Simulation summary

Crystal; Symmetry; System; Functional; Remark; Result
surface reaction MoOCl4_ads → MoOCl3_ads + Cl_ads on tetragonal MoSi2(110) terminated by both Mo and Si atoms; -; -; rev-vdW-DF2; "this method missed its lab check; it probably has a faster way to split"; "activation barrier from the adsorbed reactant 0.13 eV; energy of the transition state relative to the gas-phase reactant -4.82 eV"
reaction CH3O* + NH3* → CH3OH* + NH2* on N-terminated ε-TaN(10-11); -; -; r2SCAN+rVV10//rev-vdW-DF2; the same calculation in rev-vdW-DF2 missed its lab check; activation barrier from the separately adsorbed reactants 1.37 eV
(0001) surface of AlN with three quarters of the outermost aluminum atoms bonded to NH2 and the remainder to NH3; -; band of the antisymmetric N-H stretch of hydrogen-bonded NH3 bonded to Al (3 modes per cell), 1.0 nm² cell; r2SCAN+rVV10; the slab has an unscreened polarization field; "mean length of the stretching bonds 1.025 Å; Cartesian force constant between the bond's two atoms (along the bond) 36.1 eV/Å²; hydrogen-bond length from H to N 2.05 Å"
one Ir atom on free-standing graphene with a single C vacancy whose 3 rim atoms are replaced by N; -; where it lands; r2SCAN+rVV10; the spin state depends on the k-mesh; "Hirshfeld moment of Ir 1.30 μB; net spin moment 2 μB"
monoclinic ZrO2, space group P21/c, doped with strontium (3.12% of cation sites) and containing 1.56% compensating oxygen vacancies; -; clamped to the polar phase's (001) plane at 0% biaxial strain, in its own lowest orientation, one quasi-random Zr31SrO63 cell; r2SCAN+rVV10; -; "mean Born effective charge of Sr 2.69 e; mean Born effective charge of Zr 5.27 e; mean Born effective charge of O -2.64 e"
alpha-Al2O3; -; Hf at the Al position, in its lowest form at each charge; DFT (r2SCAN); not checked against measurements; "transition level above valence band (0/-1) 6.70 eV; pressure coefficient of the transition level's height above the valence band (0/-1) 36 meV/GPa; pressure coefficient of the transition level's depth below the conduction band (0/-1) 14 meV/GPa"
reaction of adsorbed MoBr4 with adsorbed Si to form adsorbed MoBr3 and adsorbed SiBr on the Si-terminated (110) facet of Mo3Si; -; -; optB88-vdW//rev-vdW-DF2; "the same calculation in rev-vdW-DF2 missed its lab check; the saddle has no imaginary mode on a rigid slab; the barrier may be too low, as DFT didn't follow the whole path"; activation barrier from the separately adsorbed reactants 0.45 eV
gas-phase dissociative ionization e⁻ + SnH(NMe2) → Sn(NMe2)⁺ + H + 2 e⁻; -; -; r2SCAN-D4//ωB97X-D3(BJ); not checked against measurements; thermochemical threshold energy at 0 K 9.05 eV
amorphous InGaZnO4; -; "O atom (neighbours In at 2.02 Å (which has 4 O), In at 2.10 Å (6 O), In at 2.24 Å (4 O); 3.09 Å from the defect) at an O vacancy holding one H (charge 0; as H on metal; the missing O was bonded to 1 In, 1 Ga and 1 Zn; nearest metals Ga at 1.6 Å, In at 1.8 Å, Ga at 2.6 Å, Ga at 3.5 Å and Ga at 3.6 Å)"; DFT (r2SCAN); "a learned potential made the glass; the structure isn't a minimum in HSE06; this form is never the stable one in HSE06"; "net s spin on the atom (in its PAW sphere) 0.007 electrons; net p spin on the atom (in its PAW sphere) 0.056 electrons"
amorphous multicomponent oxide with In, Ga and Zn cations in a mole ratio of 1:1:2; -; "In atom (bonded to 5 O; 3.10 Å from the defect) at interstitial H (charge -1; as a hydroxyl; nearest metals Ga at 2.3 Å, Zn at 2.4 Å, Zn at 2.5 Å, Zn at 2.5 Å and In at 3.1 Å)"; DFT (r2SCAN); "such values missed their lab check, which had only other elements; a learned potential made the glass; it may ionize in a larger cell; metals trap two of the electrons, and in HSE06 such forms are almost never as stable as charge +1"; "quadrupole coupling C_Q of ¹¹⁵In -276 MHz; field-gradient asymmetry η 0.62"
interstitial hydrogen in amorphous gallium zinc oxide (Ga:Zn = 5:1); -; 174-atom sample no. 1; DD-PBE0 + transition-state theory with r2SCAN prefactors; "a learned potential made the glass; the activation energy is too high, to judge by measurements"; "log10 of the defect's diffusivity in cm²/s (at 100 °C, Fermi level at the conduction band minimum, with trapping at charge -1) -26.0; log10 of the defect's diffusivity in cm²/s (at 200 °C, Fermi level at the conduction band minimum, with trapping at charge -1) -20.7; log10 of the defect's diffusivity in cm²/s (at 300 °C, Fermi level at the conduction band minimum, with trapping at charge -1) -17.2; log10 of the defect's diffusivity in cm²/s (at 400 °C, Fermi level at the conduction band minimum, with trapping at charge -1) -14.8"
ZnS; P6_3mc; (0001) intrinsic stacking fault with ...ABABCBCB... stacking, repeated every 47 Å; TASK on r2SCAN geometries; "not checked against measurements; a shift away from the gap comes only from the repetition"; "computed band gap narrowing 0.009 eV; valence band edge relative to the perfect crystal's -0.001 eV; conduction band edge relative to the perfect crystal's -0.010 eV"
H2S-adsorbed α-quartz SiO2 (0001) surface, 9.7 geminal silanol groups/nm²; -; coverage 0.70 per nm², intact; r2SCAN+rVV10; -; "net Bader charge on the adsorbate 0.02 e; vacuum level shift on adsorption -0.07 eV"
InAs; F-43m; intrinsic stacking fault (ISF) on (111), in a short supercell; DFT (r2SCAN); this method missed its lab check on alloys; fault energy 28.4 mJ/m²
Lu-doped wurtzite GaN with Lu on 16.7% of cation sites; -; (0001) film at -2% biaxial strain, one quasi-random Ga40Lu8N48 cell; DFT-PBEsol; the same calculation in r2SCAN+rVV10 missed its lab check; "optical permittivity perpendicular to c 6.04; optical permittivity along c 6.29"
W; Im-3m; Ga solute–vacancy exchange jump into a neighboring W site, 2.74 Å jump with fractional vector 0.5, 0.5, 0.5; DFT-PBEsol; not checked against measurements; energy barrier 0.25 eV
gas-phase ion-pair dissociation e⁻ + ZnF(NH2) → Zn(NH2)⁺ + F⁻ + e⁻; -; -; CCSD(T)//ωB97X-D3(BJ); not checked against measurements; thermochemical threshold energy at 0 K 10.09 eV
gas-phase reaction Sr(acnac)2 → Sr(acnac) + acnac; -; acnac: 4-methylamino-3-penten-2-onato; PBE0-D3(BJ); not checked against measurements; "bond dissociation enthalpy at 298 K 423.3 kJ/mol; reaction entropy at 298 K and 1 bar 197 J/(mol K)"
Σ53 (6-41)[11-2] symmetric tilt grain boundary in bcc Mo; -; -; DFT (r2SCAN); not checked against measurements; work of separation 4.40 J/m²
an isolated pair of neutral Br and Rb atoms; -; lowest electronic state found, head-on collision, by centre-of-mass energy; scalar-relativistic PBE0; not checked against measurements; "distance of closest approach (at 1 eV) 2.073 Å; distance of closest approach (at 3 eV) 1.980 Å; distance of closest approach (at 10 eV) 1.774 Å; distance of closest approach (at 30 eV) 1.485 Å; distance of closest approach (at 100 eV) 1.149 Å; distance of closest approach (at 300 eV) 0.868 Å"
clean (0001) facet of Ru; -; "reaction [C5H14NSi]* + HfCpCl3 → Cl* + [C5H14NSi]Hf(C5H5)Cl2* (HfCpCl3 = trichloro(cyclopentadienyl)hafnium) at a full inhibitor layer of (dimethylamino)trimethylsilane (bound by SiMe3(NMe2) → SiC5H14N* + ½ H2; 1.9 per nm²), 1.57 nm² cell"; rev-vdW-DF2//r2SCAN+rVV10; "not checked against measurements; an unconfirmed saddle"; "transition-state energy (relative to the separated reactants) 0.81 eV; activation barrier (from the adsorbed state) 1.26 eV"
the reaction C2H2* + O* → CHC* + OH* on Pt(111); -; -; RPBE//rev-vdW-DF2; not checked against measurements; reaction energy (each species adsorbed separately) 0.69 eV
LuPt2Si2; I4/mmm; -; LAK; "not checked against measurements; the lattice has imaginary phonons at 295 K in one or more functionals"; "Fermi surface area summed over both spins 27.0 Å⁻²; mean Fermi velocity 6.16 ×10⁵ m/s; density of states at the Fermi level 0.510 states/(eV atom)"
interstitial H in amorphous In-Ga-Zn-O with an In:Ga:Zn atomic ratio of 5:1:6; -; mean over samples; r2SCAN + transition-state theory; "a learned potential made the glass; the activation energy is too high, to judge by measurements"; "log10 of the defect's diffusivity in cm²/s (at 100 °C, Fermi level at the conduction band minimum, with trapping at charge -1) -15.9; log10 of the defect's diffusivity in cm²/s (at 200 °C, Fermi level at the conduction band minimum, with trapping at charge -1) -12.8; log10 of the defect's diffusivity in cm²/s (at 300 °C, Fermi level at the conduction band minimum, with trapping at charge -1) -10.8; log10 of the defect's diffusivity in cm²/s (at 400 °C, Fermi level at the conduction band minimum, with trapping at charge -1) -9.5"